Task: estimate the PET-OMat-S (machine-learned potential) result for tetragonal magnesium boron nitride (Mg3BN3) in P4/mmm (+2.4% uniaxial strain along [001], other dimensions held).
Answer: total energy per atom referenced to zero strain 4.340 meV per atom and stress along the uniaxial loading direction (positive for tension) 5.254 GPa

Task: estimate the LAK result for rhombohedral Ge5SSe2Te2 in R3m.
Answer: calculated band-gap energy 0.35 eV